the reaction SiF4* → SiF3* + F* on Ru/Si-terminated CsCl-type RuSi(110) precovered with 14.4 Si per nm², 0.97 nm² cell
functional: rev-vdW-DF2
remark: not checked against measurements; the surface itself rearranges
surface reaction energy ΔE, each adsorbate in its own cell: -0.22 eV

the reaction SiFI3* → SiFI2* + I* on Mo/Si-terminated tetragonal MoSi2(110)
functional: optB88-vdW//rev-vdW-DF2
remark: not checked against measurements
surface reaction energy ΔE, each adsorbate in its own cell: -0.66 eV